- rhombohedral HgSnAs2 (mercury tin arsenide) [R-3m]: r2SCAN+rVV10 relative energy of the chalcopyrite form -98 meV per atom